formula, symmetry, case, method, remark, result
tetragonal Ba3RhO5, P4/mbm, -, r2SCAN+SOC, -, MAE per unit volume -0.30 MJ/m³; E_MCA -0.30 meV per magnetic atom
orthorhombic VRhPt4, Cmc2_1, -, r2SCAN+SOC, -, Rh orbital moment for magnetization along the a axis 0.016 μB; orbital moment μ_L of V for spins parallel to the c axis 0.036 μB; orbital moment μ_L of Rh for spins parallel to the c axis 0.000 μB
orthorhombic YFe5B2, Immm, -, r2SCAN+SOC, -, Y orbital moment for magnetization along the b axis -0.008 μB; B orbital moment for magnetization along the b axis -0.002 μB; orbital moment μ_L of Y for spins parallel to the c axis -0.010 μB; orbital moment μ_L of B for spins parallel to the c axis -0.003 μB
8H-ZnS, P63mc, holes, HSE06+SOC, -, "S (300 K, doping 1e+18 cm⁻³) 544 μV/K; S (300 K, doping 1e+19 cm⁻³) 348 μV/K; S (300 K, doping 1e+20 cm⁻³) 172 μV/K; S (300 K, doping 1e+21 cm⁻³) 65 μV/K"
monoclinic CeGeOS2, P2_1/m, -, r2SCAN, -, average atomic basin volume of cerium from Bader analysis 16.2 Å³; average atomic basin volume of germanium from Bader analysis 17.7 Å³; average atomic basin volume of oxygen from Bader analysis 11.1 Å³; average atomic basin volume of sulfur from Bader analysis 23.4 Å³
triclinic BiZrCl2, P-1, -, r2SCAN+rVV10 shifted to the HSE06 gap, -, α_direct at λ = 589 nm 43 per μm
orthorhombic BaSiN2, Cmce, "Si self-interstitial, in the growth that favours it most", r2SCAN with HSE06 band edges, further charges may be stable, formation energy at the VBM for charge state +4 0.67 eV; formation energy at the VBM for charge state +3 1.24 eV; formation energy at the VBM for charge state +2 2.27 eV
Al0.375Ga0.625P0.5Sb0.5/Al0.75Ga0.25As0.375Sb0.625 heterojunction on a (001) InP substrate, -, -, HSE06+SOC, the electron barrier from the first layer into the second and hole barrier from the first layer into the second missed their lab checks, conduction band step from Al0.375Ga0.625P0.5Sb0.5 to Al0.75Ga0.25As0.375Sb0.625 0.111 eV
orthorhombic SrO3, Aea2, at 300 K, r2SCAN, -, a-axis κ_ph within one 100 nm crystallite 2.5 W/(m K); phonon thermal conductivity in the b direction inside one 100 nm grain 2.7 W/(m K)
CaAlSiH, P3m1, at 600 K, r2SCAN, -, lattice thermal conductivity κ_l in the c direction 2.6 W/(m K)
monoclinic V3OF11, P2_1, -, r2SCAN+U+rVV10, -, hull distance 13 meV per atom
monolayer arsenene supported on Zn (0001), -, -, r2SCAN+rVV10, -, E_vac(with sheet) − E_vac(without sheet) -0.006 eV